Calculated properties

formula & symmetry & system & functional & remark & result \\
\hline
rock-salt magnesium oxide & - & Ti incorporated on the Mg sublattice (Ti$_\text{Mg}$) & DD-RSH-CAM & - & distance from the Ti atom to its nearest neighbour, O (charge +2) 1.97 Å; displacement of the Ti atom from the lattice site (charge +2) 0.00 Å; distance from the Ti atom to its nearest neighbour, O (charge +1) 2.01 Å; displacement of the Ti atom from the lattice site (charge +1) 0.00 Å; distance from the Ti atom to its nearest neighbour, O (charge 0) 2.16 Å; displacement of the Ti atom from the lattice site (charge 0) 0.00 Å \\
trigonal yttrium oxyfluoride & - & Ti incorporated on the Y sublattice (Ti$_\text{Y}$) & DD-RSH-CAM & - & distance from the Ti atom to its nearest neighbour, O (charge +1) 1.82 Å; displacement of the Ti atom from the lattice site (charge +1) 0.58 Å; distance from the Ti atom to its nearest neighbour, O (charge 0) 1.95 Å; displacement of the Ti atom from the lattice site (charge 0) 0.33 Å; distance from the Ti atom to its nearest neighbour, O (charge -1) 2.26 Å; displacement of the Ti atom from the lattice site (charge -1) 0.04 Å \\
ordered Hf$_{0.5}$Zr$_{0.5}$O$_2$ & P2$_1$, No. 4 & Ti incorporated on the Hf sublattice (Ti$_\text{Hf}$), an ordered alloy & HSE06 & - & distance from the Ti atom to its nearest neighbour, O (charge -2) 2.15 Å; displacement of the Ti atom from the lattice site (charge -2) 0.06 Å \\
rhombohedral lanthanum aluminate & - & Ti interstitial defect (Ti$_\text{i}$) & r2SCAN & this charge state isn't settled & distance from the Ti atom to its nearest neighbour, O (charge +2) 1.91 Å \\
corundum (alumina) & - & Ti interstitial defect (Ti$_\text{i}$) & HSE06 & the guest may have taken a host atom's site & distance from the Ti atom to its nearest neighbour, O (charge +4) 1.80 Å; distance from the Ti atom to its nearest neighbour, O (charge +3) 1.90 Å \\
B4 zinc oxide & - & Ti interstitial defect (Ti$_\text{i}$) & HSE06 & this charge state isn't settled & distance from the Ti atom to its nearest neighbour, O (charge +4) 1.80 Å; distance from the Ti atom to its nearest neighbour, O (charge +3) 1.86 Å \\
α-gallium oxide & R-3c, No. 167 & Ti incorporated on the Ga sublattice (Ti$_\text{Ga}$) & HSE06 & - & distance from the Ti atom to its nearest neighbour, O (charge +1) 1.86 Å; displacement of the Ti atom from the lattice site (charge +1) 0.00 Å; distance from the Ti atom to its nearest neighbour, O (charge 0) 1.94 Å; displacement of the Ti atom from the lattice site (charge 0) 0.05 Å \\
tetragonal zirconia & - & Ti interstitial defect (Ti$_\text{i}$) & HSE06 & this charge state isn't settled & distance from the Ti atom to its nearest neighbour, O (charge +4) 1.89 Å; distance from the Ti atom to its nearest neighbour, O (charge +2) 2.08 Å; distance from the Ti atom to its nearest neighbour, O (charge +1) 2.13 Å; distance from the Ti atom to its nearest neighbour, O (charge 0) 2.14 Å \\